Computed values

| compound | space group | functional | result |
|---|---|---|---|
| Ta2VSe2S4 | R3m | GGA-PBEsol | plasma energy (carriers by spin, majority) 1.8 eV; states at Fermi level (carriers by spin, majority) 0.33 per eV per atom; electron phonon coupling lambda (carriers by spin, majority) 1.22; transport electron phonon coupling (carriers by spin, majority) 1.36; plasma energy (carriers by spin, minority) 1.7 eV; states at Fermi level (carriers by spin, minority) 0.28 per eV per atom |
| BaNi2Si | Pmmn | r²SCAN | plasma energy 3.6 eV; root mean square Fermi speed 0.50 ×10⁶ m/s; states of both spins at Fermi level 0.40 per eV per atom; electron phonon coupling lambda 0.23; transport electron phonon coupling 0.22; phonon energy below which half of the transport coupling lies 16 meV |
| TmMgIn | P-62m | r²SCAN | plasma energy 2.1 eV; root mean square Fermi speed 0.56 ×10⁶ m/s; coupling weighted logarithmic mean phonon energy 11 meV; coupling weighted root mean square phonon energy 14 meV; lambda times mean square phonon energy 20 meV²; phonon energy below which half of lambda lies 12 meV |
| Y3MgN | Pm-3m | r²SCAN | plasma energy 1.7 eV; root mean square Fermi speed 0.21 ×10⁶ m/s; coupling weighted logarithmic mean phonon energy 10 meV; coupling weighted root mean square phonon energy 17 meV; lambda times mean square phonon energy 89 meV²; phonon energy below which half of lambda lies 9.5 meV |
| YCuAl | P6̄2m | r²SCAN | plasma energy 3.9 eV; root mean square Fermi speed 0.42 ×10⁶ m/s; states of both spins at Fermi level 0.62 per eV per atom; electron phonon coupling lambda 0.42; transport electron phonon coupling 0.44; phonon energy below which half of the transport coupling lies 16 meV |
| LaNi₂P₂ | I4/mmm | r²SCAN | plasma energy 4.5 eV; root mean square Fermi speed 0.45 ×10⁶ m/s; states of both spins at Fermi level 0.61 per eV per atom; electron phonon coupling lambda 0.74; transport electron phonon coupling 0.74; phonon energy below which half of the transport coupling lies 13 meV |
| α2-Ti₃Al | - | r²SCAN | plasma energy 2.2 eV; root mean square Fermi speed 0.26 ×10⁶ m/s; coupling weighted logarithmic mean phonon energy 23 meV; coupling weighted root mean square phonon energy 26 meV; lambda times mean square phonon energy 140 meV²; phonon energy below which half of lambda lies 24 meV |
| NiSbSe | P213 | PBEsol + spin-orbit coupling | plasma energy 3.1 eV; root mean square Fermi speed 0.37 ×10⁶ m/s; coupling weighted logarithmic mean phonon energy 16 meV; coupling weighted root mean square phonon energy 18 meV; lambda times mean square phonon energy 90 meV²; phonon energy below which half of lambda lies 17 meV |